Simulation summary

r2SCAN predicts that HgRu2Y3 (space group P4/mmm) has an atomic volume of 21.5 Å³/atom.
r2SCAN predicts that AlRh2Zn (space group P4/mmm) has a mass per unit volume of 9.37 g/cc, a formation energy ΔEcp relative to the most competing phases of -10 meV/atom, a cohesion energy of 4.85 eV atom⁻¹ and a density of states at the Fermi level of 0.26 per eV per atom.
r2SCAN gives CPtZr3 (space group Pnma) a mass per unit volume of 8.90 g/cc, a cohesion energy of 7.01 eV atom⁻¹ and a density of states at the Fermi level of 0.289 per eV per atom.
r2SCAN predicts that Bi3Pd12Zn (space group P4/mmm) has a formation energy of -0.27 eV atom⁻¹.
r2SCAN+rVV10 gives As4CdGa2Sn (space group I-4) a mass per unit volume of 5.56 g/cc, a formation energy ΔEcp relative to the most competing phases of 18 meV/atom and a cohesion energy of 3.18 eV atom⁻¹.
HSE06 gives Bi4HfSi5O18 (space group Pm) a magnetization M of 0.00 Bohr magnetons per atom.
HSE06+D3 predicts that AlAsCdSe (space group R3m) has a magnetization M of 0.00 Bohr magnetons per atom.
LDA predicts that the Hf5NiSn3(0001) surface (space group P63/mcm) (nonmagnetic calculation) has a surface energy per unit area of 1.81 J/m^2.
r2SCAN predicts that Ag4InLi4 (space group P-3m1) has a magnetization M of 0.00 Bohr magnetons per atom.
HSE06+D3 gives Au3N20O56Y (space group P-1) a formation energy of -0.27 eV atom⁻¹.
r2SCAN+rVV10 predicts that RhCd8In15Ge8As32 (space group P1) has a formation energy of -0.21 eV atom⁻¹.
r2SCAN gives Cu2HgS3SeSn (space group Cm) a mass per unit volume of 5.83 g/cc, a formation energy ΔEcp relative to the most competing phases of 26 meV/atom and a cohesion energy of 3.23 eV atom⁻¹.
r2SCAN predicts that the Ni2RhZr(110) surface (space group Cmcm) has a workfunction of 3.86 eV.
r2SCAN predicts that Bi2MnO6Sc (space group C2/c) has a bulk modulus K of 97 GPa.
r2SCAN predicts that NbGaGe (space group Cmcm) has a magnetization M of 0.00 Bohr magnetons per atom.
r2SCAN+U predicts that Sr2CuO3 (distrontium cuprate) (space group Immm) has a magnetization M of 0.00 Bohr magnetons per atom.